Simulation summary

formula & case & method & remark & nuclear quadrupole coupling constant C_Q of ¹⁷O [MHz] & EFG tensor asymmetry \\
\hline
a-InGaZnO₄ & O atom (bonded to 2 Ga and 1 Zn; 3.50 Å from the defect) at an O vacancy holding one H (charge -1; as H on metal; the missing O was bonded to 1 In and 3 Zn; nearest metals Zn at 1.7 Å, Zn at 1.9 Å, Zn at 2.6 Å, In at 3.1 Å and Ga at 3.3 Å) & r²SCAN & such values missed their lab check; a learned potential made the glass; metals trap two of the electrons, and in HSE06 such forms are almost never as stable as charge +1 & 5.20 & 0.13 \\